With DFT (r2SCAN), we obtain for LiTaO3 in R3c (LiNbO3-type structure, in tension along [2-1-13], other stresses relaxed) a lowest phonon frequency (of the zone-centre optical modes, negative if imaginary, at 7.5% tensile strain) of 3.99 THz. Calculations on RuAl in Pm-3m (in tension along [110], other stresses relaxed) with DFT (r2SCAN) (remark: run without spin, though a magnetic state lies lower at the highest stress) yield a frequency of the softest non-translational phonon mode in a small supercell under 15% tensile strain (negative values denote imaginary modes) of 1.37 THz. Calculations on TiN in Fm-3m (in biaxial tension in (111), equal strains in the plane, free along its normal) with DFT (r2SCAN) yield a lowest phonon frequency at 6% biaxial strain (small-supercell wavevectors, translational modes excluded, negative if imaginary) of 2.88 THz and a lowest phonon frequency at 8% biaxial strain (small-supercell wavevectors, translational modes excluded, negative if imaginary) of 1.40 THz. With DFT (r2SCAN), we obtain for Al in Fm-3m (in biaxial tension in (110), equal strains in the plane, free along its normal) (remark: past the first instability in r2SCAN) a lowest phonon frequency at 14% biaxial strain (small-supercell wavevectors, translational modes excluded, negative if imaginary) of -1.64 THz. Calculations on Mo in Im-3m (in tension along [110], other stresses relaxed) with DFT (r2SCAN) (remark: past the first instability in r2SCAN) yield a frequency of the softest non-translational phonon mode in a small supercell under 22.5% tensile strain (negative values denote imaginary modes) of -2.32 THz and a frequency of the softest non-translational phonon mode in a small supercell under 25% tensile strain (negative values denote imaginary modes) of -3.32 THz.